First-principles data

monoclinic Mg4W3TeO16 (C2); DFT-r2SCAN; enthalpy of mixing ΔH_mix from the P2/c end members MgWO4 and MgTeO4 -5.799 meV per atom
Mg2WTeO8 (P2); BEEF-vdW (remark: doubtful: it includes the strain energy of another functional's geometry); enthalpy of mixing ΔH_mix from the P2/c end members MgWO4 and MgTeO4 -3.043 meV per atom